DFT results

Within DFT-r2SCAN, orthorhombic FeScB2 [Pnma, no. 62] is found to have a mean Bader basin volume (Sc) of 9.7 Å³, a mean Bader basin volume (Fe) of 11.9 Å³ and a mean Bader basin volume (B) of 9.6 Å³. tetragonal SnZnAg5 [P4/mmm, no. 123] was studied in DFT-r2SCAN, where its calculated band gap with spin-orbit coupling equals 0.00 eV. Within r²SCAN+U, Cs3In2PuBr9 [C2/m] is found to have a volume of 40.0 Å³ per atom. cubic ordered Ta0.5Nb0.5Co2 [F-43m, no. 216] was studied in DFT-r2SCAN, where its colour CIELAB (L*) equals 81, its colour CIELAB (a*) equals 2, its colour CIELAB (b*) equals 2 and its colour CIELAB (C*) equals 3. orthorhombic RhSrBaP [Amm2, no. 38] was studied in r²SCAN+rVV10, where its colour CIELAB (L*) equals 74, its colour CIELAB (a*) equals 3, its colour CIELAB (b*) equals 6 and its colour CIELAB (C*) equals 6. Within r²SCAN+U, FrFeCr2O8 [P-3] is found to have a nearest neighbours (Cr–O) of 1.60 Å, a nearest neighbours (Fe–O) of 1.99 Å and a nearest neighbours (Fr–O) of 3.21 Å. tetragonal Ni2Mg2H5 [P4/mmm, no. 123] was studied in DFT-r2SCAN, where its resistivity times mean free path along worst axis equals 32.3 ×10⁻¹⁶ Ω m². Within DFT-r2SCAN, tetragonal Sc3Y2 [I4/mmm, no. 139] is found to have a field gradient Vzz (Y) of -2.08 ×10²¹ V/m² and a field gradient's asymmetry (Y) of 0.00. Within r²SCAN+rVV10, tetragonal La5As4O [I4, no. 79] is found to have a density of 6.13 g/cm³. tetragonal Cu2Bi2CaO4Te2 [I4/mmm, no. 139] was studied in r²SCAN+rVV10, where its nearest neighbours (Bi–O) equals 2.17 Å, its nearest neighbours (Ca–O) equals 2.43 Å and its nearest neighbours (Cu–Te) equals 2.59 Å. Cu5S4 [I-42m] was studied in DFT-r2SCAN, where its states at the Fermi level equals 0.65 per eV per atom. Ca12Ag6In [Im-3] was studied in DFT-r2SCAN, where its elastic constant (C11) equals 43.1 GPa, its elastic constant (C12) equals 21.3 GPa and its elastic constant (C44) equals 10.2 GPa. Within DFT-r2SCAN, monoclinic Zn3Au4Zr2 [C2/m, no. 12] is found to have a nearest neighbours (Zn–Zn) of 2.40 Å, a nearest neighbours (Au–Zn) of 2.61 Å and a nearest neighbours (Zr–Au) of 2.79 Å. Antimony-121 Mössbauer spectra of tetragonal CuPd4Sb2 [P4/mmm, no. 123] was studied in DFT-r2SCAN, where its mean isomer shift against InSb equals 1.96 mm/s. orthorhombic PdCa3Sr [Amm2, no. 38] was studied in DFT-r2SCAN, where its absorption of a small sphere in water (400 to 700 nm) equals 60 μm²/μm³ and its absorption of a small sphere in water (700 to 1350 nm) equals 6.4 μm²/μm³. monoclinic Bi6Y5Ba [C2/m, no. 12] was studied in r²SCAN+rVV10 (remark: metallic, and in good metals electrons carry most of the heat), where its bulk over shear modulus equals 1.95, its longitudinal sound speed equals 3.42 km/s, its transverse sound speed equals 1.88 km/s, its mean sound speed equals 2.10 km/s, its Debye temperature equals 195 K and its minimum lattice thermal conductivity equals 0.39 W/(m K). Within DFT-r2SCAN, rhombohedral AlCuPd2Sc4 [R-3m, no. 166] is found to have a reflectance (450 nm) of 34 %, a reflectance (550 nm) of 37 %, a reflectance (633 nm) of 45 % and a reflectance (650 nm) of 46 %. monoclinic Ac5LaP6 [C2/m, no. 12] was studied in DFT-HSE06, where its calculated least direct gap equals 0.67 eV, its calculated band gap with spin-orbit coupling equals 0.39 eV and its calculated least direct gap with spin-orbit coupling equals 0.44 eV. Within DFT-r2SCAN, tetragonal BiCu2Sc5 [I4/mcm, no. 140] is found to have an interband ε2 (3 eV) of 11 and an interband ε2 (5 eV) of 7.0. hexagonal In2IrRhMg4 [P-6m2, no. 187] was studied in DFT-r2SCAN, where its electrons per atom (filled shells, Rh 4d) equals 8.8, its band centre from the Fermi level (filled shells, Rh 4d) equals -2.21 eV, its electrons per atom (filled shells, Ir 5d) equals 8.5, its band centre from the Fermi level (filled shells, Ir 5d) equals -2.38 eV, its electrons per atom (filled shells, In 5s) equals 1.4 and its band centre from the Fermi level (filled shells, In 5s) equals -5.98 eV. triclinic C12H38B4N2O6 [P-1, no. 2] was studied in r²SCAN+rVV10, where its elastic constant (C44) equals 6.1 GPa, its elastic constant (C55) equals 7.7 GPa, its elastic constant (C66) equals 3.5 GPa, its elastic constant (C14) equals -0.2 GPa, its elastic constant (C15) equals -1.5 GPa and its elastic constant (C16) equals -0.4 GPa. tetragonal CoMnV6 [P4/mmm, no. 123] was studied in DFT-r2SCAN, where its site moments (Mn) equals 1.57 μB. Ac3Cu2MnO9 [P-3m1] was studied in r²SCAN+U, where its electrons per atom (filled shells, Ac 5f) equals 0.4, its band centre from the valence band top (filled shells, Ac 5f) equals -2.90 eV, its electrons per atom (filled shells, O 2p) equals 4.9 and its band centre from the valence band top (filled shells, O 2p) equals -2.79 eV. cubic PdRhFeMg [F-43m, no. 216] was studied in DFT-r2SCAN, where its electrons per atom (filled shells, Fe 3d) equals 6.4, its band centre from the Fermi level (filled shells, Fe 3d) equals -4.04 eV, its electrons per atom (filled shells, Rh 4d) equals 8.7, its band centre from the Fermi level (filled shells, Rh 4d) equals -2.68 eV, its electrons per atom (filled shells, Pd 4d) equals 9.5 and its band centre from the Fermi level (filled shells, Pd 4d) equals -3.74 eV.